Formula & System & Method & Remark & XPS chemical shift ΔE$_{b}$ of the In 3d level relative to its mean in the defect-free film [eV] \\
\hline
amorphous InGaZnO4 of low density (4.75 g/cm³) & In atom (neighbours O at 2.06, 2.08 and 2.14 Å; H at 1.71 Å; nearest metal Zn at 3.16 Å; 1.71 Å from the defect) at interstitial H (charge -1; as H on metal; nearest metals In at 1.7 Å, Zn at 2.8 Å, Ga at 3.6 Å and Ga at 3.8 Å) & LAK ΔSCF on r2SCAN geometries & not checked against measurements; a learned potential made the glass; usually not the lowest form at this charge; without the cell's charged background, about 0.2 eV higher per unit of positive charge & -0.30 \\